{"compound": "am-SiO2 with a surface OH concentration of 4.1 per nm²", "system": "surface O atom (bonded to Si, and to Hf of the adsorbate; 0.7 Å below the adsorbate-free surface's top heavy atom) beside reacted Hf(OEt)4 (split into C6H15HfO3 (on O) and C2H5O (on Si)), areal coverage of 0.34 per square nanometer", "method": "r2SCAN+rVV10", "remark": "one small patch, and a learned potential made the glass; the surface is metastable, as it has a lower form; other products may be lower", "internuclear distance of the oxygen-silicon bond [Å]": 1.59, "surface–adsorbate O–Hf bond length [Å]": 2.01}
{"compound": "amorphous InGaZnO4 (cooled at 3 K/ps)", "system": "O atom (bonded to 2 In and 2 Ga; 2.61 Å from the defect) at an O vacancy (charge 0; the missing O was bonded to 1 In and 2 Ga; nearest metals Ga at 1.7 Å, In at 1.9 Å, Ga at 2.4 Å, In at 3.3 Å and Ga at 3.4 Å)", "method": "HSE06 on r2SCAN geometries", "remark": "such values missed their lab check; a learned potential made the glass", "C_Q (e²qQ/h) of ¹⁷O [MHz]": -4.33}